First-principles data

formula; symmetry; theory; result
Ag2Nb4O11; Cc, No. 9; r2SCAN meta-GGA; "highest longitudinal piezoelectric constant e 6.98 C m⁻²; absolute value of the hydrostatic piezoelectric modulus d_h 12.0 pC/N; largest longitudinal piezoelectric voltage constant 48.4 mV m/N; largest electromechanical coupling k_t² 11.1 %; highest electromechanical coupling k² in the thickness-shear mode 44.2 %"
quartz-type BAsO4; P3121; r2SCAN meta-GGA; "highest longitudinal piezoelectric constant e 0.19 C m⁻²; highest longitudinal piezoelectric charge constant d 1.9 pC/N; largest shear piezoelectric strain coefficient 4.0 pC/N; absolute value of the hydrostatic piezoelectric modulus d_h 0.0 pC/N; largest longitudinal piezoelectric voltage constant 33.0 mV m/N; largest electromechanical coupling k_t² 0.4 %"